Calculated properties

## Cd3HgS2Se2 [R3m]
PET-OMat-S (machine-learned potential) results
formation energy per atom: -0.51 eV atom⁻¹

## SrRhCoP2 [I-4m2, #119]
SevenNet-0 (machine-learned potential) results
formation energy per atom: -0.89 eV atom⁻¹

## BePbCd2S4 [I-42m]
DFT (PBEsol) results
formation energy per atom: -0.63 eV atom⁻¹

## niobium germanium carbide MAX phase [P6_3/mmc, #194]
rVV10 results
formation energy per atom: -0.51 eV atom⁻¹

## Nb6Mn4AgPd [I4/mmm, #139]
rSCAN results
remark: doubtful: it includes the strain energy of another functional's geometry
formation energy per atom: 0.07 eV atom⁻¹

## MgAg2Sn [P4/mmm, #123]
DFT (PBEsol) results
formation energy per atom: -0.15 eV atom⁻¹

## TaNbWC2 [P2/m, #10]
DFT (PBEsol) results
formation energy per atom: -0.47 eV atom⁻¹

## Hf3Zr2TiSn2 [Fmmm, #69]
DFT (LDA) results
formation energy per atom: -0.34 eV atom⁻¹

## Sr2Mg2SiGe [P4mm, #99]
rSCAN results
remark: doubtful: it includes the strain energy of another functional's geometry
formation energy per atom: -0.55 eV atom⁻¹

## CsZnSb [P6_3/mmc, #194]
DFT (PBEsol) results
formation energy per atom: -0.37 eV atom⁻¹

## NaO2Cl [C2/c]
DFT (PBEsol) results
formation energy per atom: -0.71 eV atom⁻¹
measured: formation enthalpy = -307.02 kJ/mol (298 K)

## In2Ga3AsBi4 [Imm2]
hybrid DFT (HSE06) results
remark: doubtful: it includes the strain energy of another functional's geometry
formation energy per atom: -0.08 eV atom⁻¹

## RuCuGa2 [Fm-3m, #225]
DFT (PBEsol) results
formation energy per atom: -0.14 eV atom⁻¹

## WNb [Fd-3m, #227]
hybrid DFT (HSE06) results
formation energy per atom: -0.06 eV atom⁻¹

## CsSnP [R3m, #160]
hybrid DFT (HSE06) results
formation energy per atom: -0.33 eV atom⁻¹

## WTiZrSnS8 [P-1]
SG4 results
formation energy per atom: -0.89 eV atom⁻¹